Calculated properties

Q: What does r2SCAN ΔSCF on r2SCAN+rVV10 geometries give for a surface Rh atom (bonded to 9 Rh, and to O of the adsorbate; 0.1 Å above the adsorbate-free surface's top heavy atom) beside reacted MoOCl4 (split into Cl2MoO (on Rh) and 2 × Cl (on Rh)) on pristine Rh(111) (areal coverage of 1.01 per square nanometer) (remark: its lab check passed, but had no case like this; other products may be lower)?
A: The BE(Rh 3d5/2) relative to the Fermi edge with single-line experimental calibration is 307.11 eV, the Rh 3d5/2 chemical shift referenced to the substrate's own Rh 3d5/2 line is -0.10 eV, the Rh 3d5/2 XPS shift due to initial-state effects, measured from the substrate's own peak is -0.18 eV and the final-state component of the Rh 3d5/2 CLS (referenced to the substrate line) is 0.08 eV.